RbTa(PO4)2 [P-3] by r²SCAN => density 4.01 g cm⁻³, signed distance to the hull of all other phases (positive above) -15 meV per atom, atomization energy per atom 5.86 eV/atom
Al3 Be2 Fe1 O8 [P21/m] by r2SCAN+U => calculated bandgap energy 2.87 eV
chalcopyrite ZnSiAs2 [I-42d] by HSE06+D3 => formation energy per atom -0.24 eV/atom; vs experiment: formation enthalpy -92.9 kJ/mol, or -0.241 eV/atom
alpha-Sr2VO4 [I4/mmm] by SCAN (remark: the magnetic order is undecided) => maximum local magnetic moment 0.78 μ_B, magnetization 0.13 T, abs(P(EF)) 98 %, energetic preference for ferromagnetism over the lowest-lying alternative ordering -1 meV per magnetic atom
La3Al5O12 garnet by r²SCAN => formation energy per atom -3.49 eV/atom
VSi2 (vanadium disilicide) [Cmcm] by PBEsol => net magnetic moment μ 0.00 μB/atom
Cs1 Ir3 Pr5 Ru9 Sb2 Si10 [Pmm2] by r²SCAN => flatness of the equilibrium crystal shape 5.35, Wulff area fraction of the main facet family 73 %, weighted surface energy of the Wulff shape 0.68 J/m2, formation energy at a particle size of 5 nm -0.682 eV/atom, sphericity Ψ of the equilibrium particle shape 0.60
Si1 Y3 [P42/n] by r²SCAN => formation energy per atom -0.48 eV/atom
Ba4 Nb2 O17 Rb4 Ti1 W1 [P1] by HSE06 => calculated bandgap energy 5.03 eV
Mo3 O8 [C2/m] by r2SCAN+U => atomic volume 15.7 Å3/atom
L12 YPt3 by r²SCAN => compression modulus 186 GPa
BiRuSe [P21/c], (100) surface by r²SCAN => surface formation energy 0.95 J/m2
C4 Nb1 Ti5 [C2/m] by r²SCAN => formation energy per atom -0.80 eV/atom
Ca2 K1 Te4 Y1 [Cmmm] by r2SCAN+rVV10 => atomic volume 33.5 Å3/atom
Ge6 Ir7 Ti4 [Im-3m] by r²SCAN => atomic volume 15.2 Å3/atom
Ac2 As1 S1 [R-3m] by r²SCAN => G 39 GPa, Young's modulus (Y) 99 GPa